Calculated properties

wurtzite InN [P63mc], vacancy on N's site, charge +3 by HSE06 (remark: a lower structure may have been missed; this charge state may not be the stable one) => distance from the vacant site to In (the 3 nearest In) 2.54 Å, distance from the vacant site to In (the 4th nearest In) 2.65 Å
zinc-blende InAs [F-43m], vacancy on As's site, charge +1 by r2SCAN (remark: a lower structure may have been missed; this charge state may not be the stable one) => distance from the vacant site to In (the 2 nearest In) 2.16 Å, distance from the vacant site to In (the 3rd to 4th nearest In) 3.09 Å